Calculated properties

Formula	Symmetry	Functional	Bulk modulus [GPa]	measured
FeSi2	P42/mnm	DFT-r2SCAN	148	FeSi2 (Cmce): bulk modulus = 243.5 GPa